{"formula": "SiH3(NMe2) adsorbed on bare Cu(110)", "case": "coverage 0.93 per nm², intact", "xc": "vdW-DF2", "remark": "at best metastable, as a reacted form is lower in r2SCAN+rVV10", "shortest interfacial N-Cu bond, adsorbate N to substrate Cu [angstrom]": 2.29}